Calculated properties

GGA-PBEsol run on vacancy left by removing one Hf atom from the Al/Hf-terminated (111) surface of CrB-type HfAl, bulk-terminated, minimum-surface-energy termination (remark: the same calculation in r2SCAN missed its lab check on pure metals' adatoms; its lowest form is Al vacancy plus Al on Hf's site) finished: hopping barrier along [10-1] = 1.72 eV, effective diffusion barrier along [10-1], formation energy plus migration barrier, stoichiometric crystal at 300 °C = 2.49 eV, diffusion barrier along [10-1] measured from the lowest-energy metastable state on the pathway = 1.53 eV
PBEsol on r2SCAN geometries run on wolfram (#229), vacancy-assisted Al migration, substituting for W, as a complex with a vacant W site (remark: not checked against measurements) finished: migration barrier in all three dimensions = 1.96 eV, energy of the highest solute–vacancy exchange transition state above the lowest-energy solute–vacancy pair = 0.59 eV, binding energy of the solute–vacancy pair (positive values mean binding) = 0.18 eV
r²SCAN run on wurtzite aluminium nitride (#186), migration of the S interstitial, path: the lowest for long-range travel, charge 0 (remark: not checked against measurements) finished: migration barrier = 1.34 eV, activation volume for migration (positive when the barrier increases with pressure) = 0.7 Å3, dE_m/dε for in-plane biaxial strain, (001) plane (ε > 0 in tension) = -54 meV/%, (∂Em/∂ε)_min over orientations, uniaxial stress along [100], tension positive = -65 meV/%, (∂Em/∂ε)_max over orientations, uniaxial stress along [100], tension positive = 72 meV/%
r²SCAN run on iridium(IV) oxide (#136), vacancy-assisted Ru migration, substituting for Ir, as a complex with a vacant Ir site (remark: not checked against measurements; a lower path may be missing; activation energies built on it missed their lab check) finished: migration barrier in all three dimensions = 4.84 eV, energy of the highest solute–vacancy exchange transition state above the lowest-energy solute–vacancy pair = 4.30 eV
GGA-PBEsol run on diffusion of the Al vacancy along the Σ5 (210)[001] symmetric tilt grain boundary in CsCl-type NiAl (remark: not checked against measurements) finished: migration barrier Em, [001] direction = 0.92 eV, migration barrier Em, [1-20] direction = 1.75 eV, lowest-direction migration energy relative to bulk = -0.98 eV, migration barrier in the easiest direction minus the bulk's, plus the segregation energy = -1.26 eV
r²SCAN run on diffusion of the pair of substitutional S and a vacancy on Al sites in bulk CsCl-type IrAl (remark: not checked against measurements) finished: migration energy = 2.10 eV
GGA-PBEsol run on nickel monosilicide (#62), Niᵢ (remark: the same calculation in r2SCAN missed its lab check on diffusion in compounds) finished: energy barrier for migration in the a direction, Em = 2.05 eV, activation energy for diffusion along a (formation + migration), stoichiometric crystal at 300 °C = 3.37 eV, migration barrier along b = 1.98 eV, E_f + Em for diffusion along [010], stoichiometric crystal at 300 °C = 3.29 eV, Em along c = 1.98 eV, activation energy for diffusion along c (formation + migration), stoichiometric crystal at 300 °C = 3.29 eV
GGA-PBEsol run on diamond cubic Si (Fd-3m), Te migration by the vacancy mechanism, path: the lowest for long-range travel, on Si's site, paired with a vacancy of Si, charge 0 (remark: a change of spin could lower the barrier) finished: migration barrier = 1.60 eV
RPBE on r2SCAN geometries run on ruthenium monoaluminide (#221), vacancy-assisted Pt migration, substituting for Al, as a complex with a vacant Al site (remark: not checked against measurements; a lower, disordered structure isn't counted; a structure wasn't relaxed in its final electronic state; an upper bound; activation energies built on it missed their lab check) finished: migration barrier in all three dimensions = 3.21 eV, energy of the highest solute–vacancy exchange transition state above the lowest-energy solute–vacancy pair = 1.38 eV
r²SCAN run on missing copper atom on the C2/m CuAl(20-1) surface terminated by both aluminum and copper, lowest-energy (1×1) reconstruction found, cell with β = 125° (remark: this method missed its lab check on pure metals' adatoms; this form of the face wouldn't be stable in equilibrium) finished: hopping barrier along [0-10] = 0.86 eV
optB86b-vdW on r2SCAN geometries run on dititanium nitride (#136), migration of the Al interstitial (remark: not checked against measurements) finished: activation energy for migration in the [001] direction = 0.08 eV, migration barrier in all three dimensions = 2.31 eV, formation energy of the highest transition state for Al migration, referenced to bulk Al = 4.44 eV
r²SCAN run on missing zirconium atom on the C49 ZrSi₂(001) surface terminated by a mixed silicon–zirconium layer, non-reconstructed surface (remark: this method missed its lab check on pure metals' adatoms; its lowest form is Si vacancy plus Si on Zr's site; a lower path may exist; a lower form of the defect may exist; may not be converged with the cell's size; this ideal face wouldn't be stable in equilibrium) finished: hopping barrier along [100] = 2.40 eV, effective diffusion barrier along [100], formation energy plus migration barrier, stoichiometric crystal at 300 °C = 2.66 eV, diffusion barrier along [100] measured from the lowest-energy metastable state on the pathway = 2.11 eV, transition-state energy relative to the unreconstructed defect for migration along [100] = 1.84 eV
GGA-PBEsol run on V_Rh at the Al-terminated (111) surface of CsCl-type RhAl, bulk-terminated, minimum-surface-energy termination (remark: the same calculation in r2SCAN missed its lab check on pure metals' adatoms; this ideal face wouldn't be stable in equilibrium) finished: migration barrier = 2.54 eV, Ea of diffusion, formation energy included, stoichiometric crystal at 300 °C = 3.17 eV
HSE run on zinc-blende gallium monophosphide, migration of the Cu interstitial, path: the lowest for long-range travel, charge +1 (remark: not checked against measurements) finished: migration barrier = 0.45 eV, activation volume for migration (positive when the barrier increases with pressure) = -0.8 Å3, dE_m/dε for in-plane biaxial strain, (001) plane (ε > 0 in tension) = 5 meV/%, (∂Em/∂ε)_min over orientations, uniaxial stress along [110], tension positive = 2 meV/%, (∂Em/∂ε)_max over orientations, uniaxial stress along [110], tension positive = 2 meV/%
r²SCAN run on the Nb adatom on Al-terminated D022 Al3Nb(110), ideal cut, lowest-energy termination (remark: this method missed its lab check on pure metals' adatoms; its lowest form is Nb on Al's site plus Al adatom; may include the magnetism of the slab's underside; uses lower magnetic states in which it wasn't relaxed) finished: hopping barrier along [-110] = 0.92 eV, effective diffusion barrier along [-110], formation energy plus migration barrier, stoichiometric crystal at 300 °C = 3.14 eV, diffusion barrier along [-110] measured from the lowest-energy metastable state on the pathway = 0.48 eV, migration barrier across [-110] = 1.47 eV, activation energy Q for diffusion transverse to [-110], formation plus migration, at exact stoichiometry and 300 °C = 3.70 eV, diffusion barrier across [-110] measured from the lowest-energy metastable state on the pathway = 1.04 eV
GGA-PBEsol run on single silicon adatom on the silicon-terminated (011) face of MnP-structured RhSi, bulk-terminated, minimum-surface-energy termination (remark: the same calculation in r2SCAN missed its lab check on pure metals' adatoms) finished: hopping barrier along [100] = 1.41 eV, effective diffusion barrier along [100], formation energy plus migration barrier, stoichiometric crystal at 300 °C = 1.94 eV, migration barrier across [100] = 0.81 eV, activation energy Q for diffusion transverse to [100], formation plus migration, at exact stoichiometry and 300 °C = 1.35 eV